r2SCAN+rVV10 gives GaCl2F (space group P-1) a V/N of 21.4 Å^3/atom. rev-vdW-DF2 gives PoTeSe (space group P2_13) a V/N of 32.7 Å^3/atom.